Calculated properties

## ScAlCl₆ (R3), nanosheet, 1L nanosheet
LDA results
IP: 8.2 eV

## corundum-type V₂O₃ (112̄0) surface, 9.5 Å slab
HISS results
IP: 5.9 eV

## Sc2Te3 (R-3), (11-20) surface, 10.6 Å film
SCAN results
IP: 5.7 eV

## InAlAsSb (112̄0) surface (R3m), 4.3 Å slab
LDA results
IP: 5.3 eV

## TiCl₂ (R3m), nanosheet, N = 3 layers
LDA results
IP: 4.5 eV

## TlHfS₂F (010) surface (P2₁/m), 3.6 Å slab
HLE16 results
IP: 7.4 eV

## Hf₃TiS₅Se₃ (Cm), nanosheet, N = 2 layers
LDA results
IP: 6.0 eV

## KZnP (112̄0) surface (P6₃/mmc), 4.0 Å slab
LDA results
IP: 3.5 eV

## Cd4ZnS4Se (Imm2), (100) surface, 8.1 Å film
HSE06 results
IP: 6.4 eV

## Cd₃SSeTe (101̄0) surface (P6₃mc), 7.5 Å slab
mBEEF results
IP: 5.6 eV

## MnTiF6 (Fm-3m), (001) surface, 7.9 Å film
r²SCAN results
IP: 7.1 eV

## Ba2SbSnP (P21/m), (100) surface, 14.7 Å film
LDA results
IP: 2.9 eV

## orthorhombic BaCu₂Se₂ (001) surface, 21.3 Å slab
PBEsol results
IP: 2.9 eV

## Ba₂SiO₂S₂ (010) surface (P2₁/m), 6.1 Å slab
MS-PBEl results
IP: 4.8 eV

## SrSnF₆ (001) surface (Fm3̄m), 17.5 Å slab
HSE06 results
IP: 10.7 eV

## In₂HfSe₃ (P2₁/m), nanosheet, 1L nanosheet
N12 results
IP: 3.8 eV

## AgNbSe3 (Cmcm), (100) surface, 3.5 Å film
PBEsol results
IP: 5.7 eV

## TiMnO₄ (001) surface (P2/c), 4.9 Å slab
r²SCAN+rVV10 results
remark: not the ground state
IP: 7.0 eV

## CsBH₄ (001) surface (F4̄3m), 14.4 Å slab
HLE17 results
IP: 8.1 eV

## CuCd2InS4 (I-42m), (100) surface, 14.1 Å film
vdW-DF2 results
IP: 5.3 eV

## NaAlSe2 (I-42d), (110) surface, 4.7 Å film
PBEsol results
IP: 5.6 eV

## Cs₃F₂Cl (101̄0) surface (P3̄m1), 7.6 Å slab
r²SCAN results
IP: 5.7 eV

## SiBiTe₃, nanosheet
r²SCAN+rVV10 results
IP: 5.6 eV

## Cs₂RuCl₆ (110) surface (Fm3̄m), 3.6 Å slab
HISS results
IP: 7.6 eV

## K2HOCl (P21/m), (010) surface, 8.3 Å film
WC results
IP: 4.6 eV

## MgY₂F₈ (001) surface (C2/m), 8.6 Å slab
LDA results
IP: 8.3 eV

## Cu2HfS2Se (C2/m), (100) surface, 9.2 Å film
vdW-DF3-opt2 results
IP: 5.0 eV

## Ag2HgGeSSe3 (Cm), (010) surface, 16.6 Å film
WC results
IP: 5.6 eV

## YbH₂O₂Cl (010) surface (P2₁/m), 3.5 Å slab
SOGGA results
remark: 4f levels left out
IP: 6.7 eV

## Cd3S2Te (Fdd2), (010) surface, 19.2 Å film
LDA results
IP: 5.7 eV

## Pb₅SSe₂Te₂ (010) surface (Immm), 9.3 Å slab
PBEsol results
IP: 4.5 eV

## GaB₂P₃ (100) surface (Imm2), 5.1 Å slab
r²SCAN results
IP: 5.8 eV